Q: What does DFT-PBEsol give for the (10-10) surface of LaPdGa in P-62m (6.2 Å film) (remark: doubtful)?
A: The density of states within about 0.2 eV of the Fermi level is 0.774 states/eV per atom.